At the ωB97M-V/C-PCM//B3LYP-D4 level, the aqueous reaction H2O2 + InCl2(AsH2)(H2O) → H2O + InCl2(OAsH2)(H2O) (undissociated molecules at 1 mol/L in pure water, no explicit solvent) (remark: checked against only a few measurements) shows a reaction Gibbs energy ΔrG at 25 °C of -243.9 kJ/mol.